Task: estimate the PBE result for SnPbP2 (space group P2/c, monoclinic) (superlattice with 2/2 periodicity).
Answer: avg. distance from Sn to its 3 NNs 2.675 Å and avg. distance from Pb to its 3 NNs 2.798 Å